First-principles data

crystal, symmetry, theory, density of states within about 0.2 eV of the Fermi level [states/eV per atom]
TaZrSi, P-62m, rev-vdW-DF2, 0.939